First-principles data

According to DFT-r2SCAN, a silver interstitial defect (Agᵢ) in zinc-blende CdS has a binding energy (BE) of one additional Ag atom of -2.05 eV, a volume change on inserting one Ag atom of 21.9 Å³ and a change in total cell magnetisation on addition of one silver atom of 0.00 μ_B.
At the r2SCAN+rVV10 level, a silver interstitial defect (Agᵢ) in CdZn₄Te₄Se (Imm2) (remark: may include the filling of a band) shows a binding energy (BE) of one additional Ag atom of -2.32 eV.
At the DFT-r2SCAN level, a silver interstitial defect (Agᵢ) in pseudowollastonite-type SrSiO₃ shows a binding energy (BE) of one additional Ag atom of -3.11 eV, a volume change on inserting one Ag atom of 11.5 Å³ and a change in total cell magnetisation on addition of one silver atom of 1 μ_B.
According to r2SCAN+rVV10, interstitial Ag in Mg3CdSe4 (P-43m) (remark: may include the filling of a band) has a binding energy (BE) of one additional Ag atom of -2.53 eV.